First-principles data

Compound & Space group & Case & Method & Result & experimental value \\
\hline
AuZn & P6₃/mmc & - & SevenNet-l3i5 (machine-learned potential) & ΔEf -0.2 eV/atom & AuZn (Pm-3m): formation enthalpy -46.1 kJ/mol (298 K) \\
Si6C5Ge & P3m1 & at 4.5 GPa & AM05 & DOS within ~0.4 eV of EF 0.152 states/eV per atom & - \\
MoS2 & - & sheet, +3% uniaxial strain along a shortest lattice vector & DFT-PBEsol & E_vac − E_CBM 4.3 eV & - \\
Br₄Na₂Zn & Pnma & under biaxial strain of -0.75% in the (001) plane & HSE06@PBE & calculated electronic band gap 5.0 eV & - \\